[r2SCAN+rVV10] wurtzite-type GaN with magnesium substituted on 12.5% and silicon on 12.5% of the cation sites, fully relaxed, single Ga36Mg6Si6N48 SQS: volume per cation site = 22.34 Å³, c/a ratio = 1.623, mean internal parameter u = 0.3777